We ran HISS+SOC on a film with its surfaces parallel to the (11-20) planes of Cs1 F6 Pt1 (~8 Å thick, indexed on the ordered crystal's axes, outermost F replaced by Br) and found that its work function is 6.97 eV.